Calculated properties

With HISS, we obtain for the Mg2Cd3SSe4 (11-20) surface in R3m (slab thickness = 4.2 Å) an ionisation energy of 6.9 eV.

Calculations on the (010) surface of Pb3SnSSe3 in Cm (4.2 Å film) with r2SCAN meta-GGA yield an ionisation energy of 4.9 eV.